{"compound": "(0001) face of ruthenium with atomic oxygen adsorbed in one of every four hcp hollows (2×2 periodicity)", "system": "reaction aniline → NHPh* + H* (by N-H scission, with the H going to the surface's O), 1.01 nm² cell, gas at 10 Pa", "method": "transition-state theory on optB88-vdW//r2SCAN+rVV10", "remark": "r2SCAN+rVV10 missed its lab check on sticking probabilities; the saddle may be that of another motion; with estimated vibrations", "log10 of the rate constant from the adsorbed state in s⁻¹ at 250 °C": 4.0}
{"compound": "amorphous InGaZnO4 (cooled at 270 K/ps)", "system": "O atom (neighbours Ga at 1.86 Å (which has 4 O), Zn at 1.95 Å (4 O), Zn at 2.06 Å (4 O), Ga at 2.20 Å (4 O); 2.41 Å from the defect) at interstitial H (charge -1; as H on metal; nearest metals Ga at 1.6 Å, Zn at 2.3 Å, Zn at 2.5 Å, In at 3.1 Å and Ga at 3.1 Å)", "method": "HSE06 on r2SCAN geometries", "remark": "such values missed their lab check; a learned potential made the glass; usually not the lowest form at this charge", "¹⁷O quadrupolar coupling constant C_Q [MHz]": -3.87, "asymmetry parameter of the nuclear quadrupole interaction": 0.52}
{"compound": "gaseous NbOBr", "system": "name: bromooxoniobium", "method": "ωB97M-V//ωB97X-D3(BJ)", "remark": "the singlet is spin-contaminated, so the true gap is probably about twice this", "ΔE(triplet → singlet) excluding zero-point energy [eV]": 0.29}
{"compound": "gas-phase dissociative electron attachment e⁻ + As(OEt)3 → As(OEt)2⁻ + OEt", "method": "PBE0-D3(BJ)//ωB97X-D3(BJ)", "remark": "not checked against measurements; a structure keeps a stray imaginary mode", "thermochemical reaction threshold ΔE(0 K) [eV]": 2.19}